First-principles data

Nb2W3S5Se5 (Cm) | r2SCAN+SOC (remark: doubtful: it includes the strain energy of another functional's geometry) | formation energy from the elements -0.9 eV atom⁻¹
Ge2S2SeTe (P3m1) | DFT (LDA) (remark: doubtful: it includes the strain energy of another functional's geometry) | formation energy from the elements -0.2 eV atom⁻¹
LaAlNb2O8 (Cm) | DFT-r2SCAN | formation energy from the elements -3.1 eV atom⁻¹
W3MoSe6Te2 (Pmm2) | DFT-r2SCAN (remark: doubtful: it includes the strain energy of another functional's geometry) | formation energy from the elements -0.5 eV atom⁻¹
Tb-Fe-Sn compound TbFe5Sn (Pnma) | DFT-PBE | formation energy from the elements -0.1 eV atom⁻¹
InGaSe3 (indium gallium selenide) (R3c) | revPBE | formation energy from the elements -0.5 eV atom⁻¹
cubic Sr2CaWO6 | DFT-PBEsol | formation energy from the elements -2.8 eV atom⁻¹
cubic BaSnO3 (Pm-3m) | vdW-DF-cx | formation energy from the elements -2.5 eV atom⁻¹
HfTi3O8 (hafnium titanium oxide) (P2/c), P2/c order with 25% unlike pairs | SevenNet-0+D3(BJ) (machine-learned potential) | formation energy from the elements -3.2 eV atom⁻¹
Sn2GeSi (P3m1) | PET-MAD-S 1.6 (machine-learned potential) | formation energy from the elements 0.1 eV atom⁻¹
MoSSe (P-3m1) | MACE-MPA-0+D3(BJ) (machine-learned potential) | formation energy from the elements -0.8 eV atom⁻¹
AuBiSe2 (gold bismuth selenide) (P3m1) | PET-OMat-S (machine-learned potential) | formation energy from the elements -0.1 eV atom⁻¹
HfTi2N2O (I4mm) | LAK (remark: doubtful: it includes the strain energy of another functional's geometry) | formation energy from the elements -2.0 eV atom⁻¹
Ga2NP (P3m1) | PET-OMat-S (machine-learned potential) (remark: doubtful: it includes the strain energy of another functional's geometry) | formation energy from the elements 0.0 eV atom⁻¹
rhombohedral BaTiO3 | SevenNet-l3i5 (machine-learned potential) | formation energy from the elements -3.1 eV atom⁻¹ [experimental value: BaTiO3 (P4mm): formation enthalpy -1659.8 kJ/mol (298 K)]
pyrite-type RuS2 (Pa-3) | DFT-PBEsol | formation energy from the elements -0.7 eV atom⁻¹ [experimental value: formation enthalpy -47.7 kcal/mol (laurite)]
B6P5N (P31m) | MACE-MPA-0+D3(BJ) (machine-learned potential) | formation energy from the elements -0.4 eV atom⁻¹
NiIr (Fd-3m) | MACE-MPA-0 (machine-learned potential) | formation energy from the elements 0.1 eV atom⁻¹
Au-Ag-In compound AuAg2In (P3m1) | DFT-PBEsol (remark: doubtful: it includes the strain energy of another functional's geometry) | formation energy from the elements 0.0 eV atom⁻¹
PbSi11 (lead silicide) (P3m1) | rVV10 (remark: doubtful: it includes the strain energy of another functional's geometry) | formation energy from the elements 0.2 eV atom⁻¹
ZrGeO4 (P4/nbm) | DFT-PBEsol | formation energy from the elements -2.6 eV atom⁻¹
Mn-Fe compound MnFe3 (P-6m2) | PET-OMat-S (machine-learned potential) | formation energy from the elements 0.0 eV atom⁻¹
Ni-Cu-In compound NiCuIn (P3m1) | DFT-PBE (remark: doubtful: it includes the strain energy of another functional's geometry) | formation energy from the elements 0.0 eV atom⁻¹
MgHg2ZnTe4 (magnesium mercury zinc telluride) (Pmm2) | SevenNet-0 (machine-learned potential) | formation energy from the elements -0.4 eV atom⁻¹
CuAl3 (Pm-3m) | PET-OMat-S (machine-learned potential) | formation energy from the elements 0.0 eV atom⁻¹
TaNbC2 (tantalum niobium carbide) (P-6) | DFT-PBEsol | formation energy from the elements -0.1 eV atom⁻¹
TaNbP2 (P3m1) | revPBE | formation energy from the elements -0.2 eV atom⁻¹
WTiSe2Te2 (P3m1) | DFT-PBE (remark: doubtful: it includes the strain energy of another functional's geometry) | formation energy from the elements -0.5 eV atom⁻¹
PtSTe (P-6m2) | DFT-PBE (remark: doubtful: it includes the strain energy of another functional's geometry) | formation energy from the elements 0.1 eV atom⁻¹
Pb2SnTiO6 (lead tin titanium oxide) (Amm2) | SevenNet-l3i5 (machine-learned potential) | formation energy from the elements -1.8 eV atom⁻¹
InGaAsP (Pmm2) | PET-OMat-S (machine-learned potential) | formation energy from the elements -0.3 eV atom⁻¹
AgCu2N (silver copper nitride) (P4/mmm) | DFT (LDA) (remark: doubtful: it includes the strain energy of another functional's geometry) | formation energy from the elements 0.3 eV atom⁻¹